Calculated properties

compound, symmetry, system, theory, DOS near E_F (about ±0.4 eV) [states/eV per atom]
Pt3Cu2In, C2/m, "Pd substituting for Pt (next to 6 Cu, 2 In and 4 Pt), 1 in 18", r²SCAN, 0.367
trigonal MgYAu2Zn2, P-3m1, "Cd_Zn defect, 1 of 12 replaced", OFR2, 0.450